r²SCAN with HSE06 band edges run on Zn4SeS3 (P-43m), interstitial N, an ordered alloy, with the pure elements as reservoirs (remark: a lower state may be missing; not checked against measurements) finished: E_form (EF at midgap) = 3.38 eV, favored charge state for the Fermi level at the gap center = 0.00 e
rev-vdW-DF2 with HSE06 band edges run on Ga7AlAs8 (F-43m), interstitial Cr, an ordered alloy, with the pure elements as reservoirs (remark: a lower state may be missing; not checked against measurements) finished: E_form (EF at midgap) = 2.36 eV, favored charge state for the Fermi level at the gap center = 1 e
rev-vdW-DF2 with HSE06 band edges run on rock-salt lead monoselenide (Fm3̄m), point defect C_Pb, with the pure elements as reservoirs (remark: not checked against measurements) finished: E_form (EF at midgap) = 5.28 eV, favored charge state for the Fermi level at the gap center = 2 e
rev-vdW-DF2 with HSE06 band edges run on bixbyite dysprosium sesquioxide, point defect Sr_Dy, on the 8a site with 6 O neighbours at a mean 2.28 Å, with the pure elements as reservoirs (remark: the guest's 4f shell is frozen; not checked against measurements) finished: E_form (EF at midgap) = 2.57 eV, favored charge state for the Fermi level at the gap center = -1 e
hybrid DFT (HSE06) run on rhombohedral dibismuth triselenide, point defect B_Se, on the 3a site with 6 Bi neighbours at a mean 3.07 Å, with the pure elements as reservoirs (remark: an unsure finite-size correction; not checked against measurements) finished: E_form (EF at midgap) = 2.48 eV, favored charge state for the Fermi level at the gap center = 5 e, defect formation energy of the +5 charge state for EF at the valence band edge = 0.39 eV
hybrid DFT (HSE06) run on Mg3CdTe4 (P-43m), Pd on Mg's site, an ordered alloy, with the pure elements as reservoirs (remark: a hybrid suits this metal reservoir poorly; not checked against measurements) finished: E_form (EF at midgap) = 2.54 eV, favored charge state for the Fermi level at the gap center = -1 e, defect formation energy of the +1 charge state for EF at the valence band edge = 2.27 eV, defect formation energy of the 0 charge state for EF at the valence band edge = 2.67 eV, defect formation energy of the -1 charge state for EF at the valence band edge = 3.92 eV, defect formation energy of the -2 charge state for EF at the valence band edge = 6.33 eV
r²SCAN+rVV10 with HSE06 band edges run on antimonselite (diantimony triselenide), point defect As_Se, on the 4c site with 5 Sb neighbours at a mean 3.00 Å, with the pure elements as reservoirs (remark: not checked against measurements) finished: E_form (EF at midgap) = 1.02 eV, favored charge state for the Fermi level at the gap center = -1 e
hybrid DFT (HSE06) run on Al4Sb3As (P-43m), P on Sb's site, an ordered alloy, with the pure elements as reservoirs (remark: not checked against measurements) finished: E_form (EF at midgap) = -0.66 eV, favored charge state for the Fermi level at the gap center = 0.00 e, defect formation energy of the 0 charge state for EF at the valence band edge = -0.66 eV
hybrid DFT (HSE06) run on cubic InAl₃As₄ (P4̄3m), point defect Nb_In, an ordered alloy, with the pure elements as reservoirs (remark: a hybrid suits this metal reservoir poorly; not checked against measurements) finished: E_form (EF at midgap) = 1.52 eV, favored charge state for the Fermi level at the gap center = 0.00 e, defect formation energy of the +2 charge state for EF at the valence band edge = 0.82 eV, defect formation energy of the +1 charge state for EF at the valence band edge = 0.91 eV, defect formation energy of the 0 charge state for EF at the valence band edge = 1.52 eV, defect formation energy of the -1 charge state for EF at the valence band edge = 3.62 eV
r²SCAN+rVV10 with HSE06 band edges run on greenockite (cadmium monosulfide), point defect Ptᵢ, with the pure elements as reservoirs (remark: a lower state may be missing; not checked against measurements) finished: E_form (EF at midgap) = 1.84 eV, favored charge state for the Fermi level at the gap center = 0.00 e
rev-vdW-DF2 with HSE06 band edges run on alpha-TeO2 (P41212, #92), substitutional erbium impurity at the tellurium site, chemical potentials referenced to the elemental phases (remark: not converged with the cell's size; the guest's 4f shell is frozen; not checked against measurements) finished: E_form (EF at midgap) = -6.45 eV, favored charge state for the Fermi level at the gap center = -1 e
hybrid DFT (HSE06) run on orthorhombic MgZnO₂ (Pmc2₁), point defect Liᵢ, an ordered alloy, with the pure elements as reservoirs (remark: a lower state may be missing; not checked against measurements) finished: E_form (EF at midgap) = -1.30 eV, favored charge state for the Fermi level at the gap center = 1 e, defect formation energy of the +1 charge state for EF at the valence band edge = -3.23 eV